DFT results

DD-PBE0 on HSE06 geometries gives a Ca interstitial (Ca_i) in diamond cubic Si in Fd-3m (charge +1, spin 1/2, about C3v symmetry, nucleus: Si with 4 Si at 2.34 to 2.49 Å and 1 Ca at 2.81 Å, 2.81 Å from the atom with the most spin, mean of 3 alike) (remark: probably depends on the cell's size; the isotropic part lacks core polarization) an isotropic hyperfine constant a(²⁹Si) of 2.90 MHz and a ²⁹Si anisotropic HFCC A_aniso (A∥ = A_iso + 2A_aniso) of -1.06 MHz.